Simulation summary

TM predicts that the (010) surface plane of Bi2S2Se (space group Immm) (5.5 Å film) has an electron affinity (EA) of 3.87 eV.
DFT-PBEsol predicts that Ge substituting for Ga (site 5 of 5) in Ga5AlAsSb5 (space group Pm) (1 in 20) (remark: doubtful) has a substitutional energy of 0.77 eV.
DFT (r2SCAN) predicts that In incorporated on the Pd sublattice (In_Pd) (8-fold site) in strontium calcium palladium antimonide (Sr2CaPd3Sb4) (space group C222) (1 in 9) has a unit-cell edge length a of 6.637 Å, a unit cell dimension b of 6.629 Å, a unit-cell edge length c of 11.89 Å, an average distance from the impurity site to the 8 nearest atoms of 3.221 Å and a change in average atomic volume of 2.039 %.
PET-OMAD-S (machine-learned potential) predicts that the (100) surface plane of mercury selenide (HgSe) (space group Pmn21) (15.8 Å film) has an E_surf of -0.06 J/m².
DFT-PBEsol predicts that MgHgZn2TeSe3 (space group Cm) has a V/N of 26.2 Å^3/atom.
DFT (r2SCAN) gives filled skutterudite LaOs4As12 a near-Fermi-level density of states (DOS, window half-width ≈ 0.4 eV) of 0.574 states/eV per atom.
hybrid DFT (HSE06) gives Ga incorporated on the Pt sublattice (Ga_Pt) (8-fold site) in calcium platinum palladium phosphide (Ca2Pt6Pd2P) (space group Cm) (1 in 18) a near-Fermi-level density of states (DOS, window half-width ≈ 0.4 eV) of 0.331 states/eV per atom.
DFT (r2SCAN) gives Hg incorporated on the Al sublattice (Hg_Al) (site 2 of 3) in Ti-Mo-Al compound Ti4MoAl3 (space group P4/mmm) (1 in 12) a near-Fermi-level density of states (DOS, window half-width ≈ 0.4 eV) of 0.782 states/eV per atom.
DFT (r2SCAN) gives the Ba-Co-Ga compound BaCo2Ga3 (space group Cmcm) a near-Fermi-level density of states (DOS, window half-width ≈ 0.4 eV) of 0.733 states/eV per atom.
EV93 predicts that La3Al3Ga2SnO14 (space group P321) has a harmonic mean of the directional hole effective masses of 3.379 m_e.
DFT (r2SCAN) predicts that O substituting for N (site 2 of 3) in Nb6CN5 (space group P-6m2) (1 in 20) has a substitutional energy of -1.56 eV.
TASK predicts that the (110) surface of SrInP (space group P4/nmm) (9.1 Å film) has an E_vac − EF of 3.51 eV.
DFT (r2SCAN) predicts that a neutral B interstitial (B_i) in Mg-Y-Pd compound MgY3Pd4 (space group P4/mmm) (32-atom cell) has a largest displacement of a host atom of 0.295 Å.
DFT-PBEsol gives neutral antisite Nb on the Ga sublattice (Nb_Ga) in titanium niobium gallium carbide (TiNbGaC) (space group P-3m1) (32-atom cell) a near-Fermi-level density of states (DOS, window half-width ≈ 0.4 eV) of 0.451 states/eV per atom.
DFT (r2SCAN) gives the Pt-Cd-Ag compound PtCdAg3 (space group Cm) a V/N of 17.2 Å^3/atom.
DFT (r2SCAN) predicts that a neutral In vacancy in CuInSn2 (space group P4/mmm) (32-atom cell) has a mean outward displacement of first-shell atoms from the defect site of -0.084 Å and a largest displacement of a host atom of 0.215 Å.
DFT (r2SCAN) predicts that Co substituting for Mn in TiMnRuAl (space group F-43m) (1 in 8) (remark: doubtful) has a near-Fermi-level density of states (DOS, window half-width ≈ 0.4 eV) of 0.675 states/eV per atom, a spin polarization near EF of -44.33 %, a total spin moment ms of the cell of 16.41 μB and a highest spin moment of any atom of 3.340 μB.
rVV10 predicts that a neutral vacancy on the S sublattice (V_S) (site 3 of 6) in SnPtS3Te (space group Cm) (24-atom cell, from the pure elements) has an energy of formation of 1.47 eV.
BEEF-vdW gives the Lu-Pd-Au compound LuPd2Au2 (space group C2/m) (remark: doubtful: it includes the strain energy of another functional's geometry) a ΔE_mix vs. I4/m LuPd4 and I4/m LuAu4 of -31.37 meV atom⁻¹.
hybrid DFT (HSE06) gives the (11-20) surface plane of Zr4AsN2S (space group P-6m2) (5.1 Å film) a calculated VBM–CBM gap of 0.00 eV.
DFT-PBEsol gives the (001) surface of Ti3V2N4 (space group C2/m) (18.6 Å film) a near-Fermi-level density of states (DOS, window half-width ≈ 0.2 eV) of 0.542 states/eV per atom.
r2SCAN+D3(BJ) gives an atomically thin sheet of ordered MoS1.5Te0.5 (space group P2/m) (3 layers) (remark: doubtful) an electron affinity (EA) of 4.86 eV.
hybrid DFT (HSE06) gives niobium molybdenum hafnium oxide (NbMoHf2O8) (space group C222) a calculated VBM–CBM gap of 1.56 eV.
TASK gives AgCuGa2Se4 (space group Amm2) a harmonic mean of the directional hole effective masses of 0.325 m_e.
DFT-PBEsol gives CrRh (space group P4/mmm) a bulk modulus B0 of 291 GPa.
BEEF-vdW predicts that a neutral Mo vacancy (site 2 of 4) in Mo7Ag (space group C2/m) (32-atom cell) has a near-Fermi-level density of states (DOS, window half-width ≈ 0.4 eV) of 0.788 states/eV per atom.
hybrid DFT (HSE06) gives Ni incorporated on the Ag sublattice (Ni_Ag) in Hf-Ag-Cu compound Hf2AgCu (space group P4mm) (1 in 8) a near-Fermi-level density of states (DOS, window half-width ≈ 0.4 eV) of 0.429 states/eV per atom.
hybrid DFT (HSE06) predicts that Pb2Cd6Se4TeS3 (space group Fmm2) has a mean S–neighbor distance (4 nearest neighbors) of 2.667 Å.
DFT (r2SCAN) predicts that lithium tin fluoride (Li2SnF6) (space group P42/mnm) has a calculated largest energy gap near the Fermi level of 6.118 eV and a calculated occupied-unoccupied gap of 6.118 eV.
PBEsol+DMFT predicts that the Pd-Sn compound Pd4Sn (space group Fdd2) has a max. long-lived d moment (PM state) of 0.018 μB, a largest instantaneous d-shell moment m_inst of 0.664 μB and a mass enhancement m*/m of 1.045.
DFT-PBEsol gives a neutral vacancy on the Pt sublattice (V_Pt) in Ba2Pt6BSb (space group R-3m) (30-atom cell, from the pure elements) (remark: doubtful: it relaxed to a cell whose proportions differ from the given one's by over 8%) an energy of formation of 0.93 eV.
revTPSS predicts that Cr2Se2ClI (space group Pmm2) has a net magnetic moment μ of 1.00 μB per atom.